According to LDA, Ta2NbAg6 in #166 (remark: doubtful: it includes the strain energy of another functional's geometry) has a mixing energy relative to NbAg2 and TaAg2 in the P6/mmm structure of -0.166 meV per atom.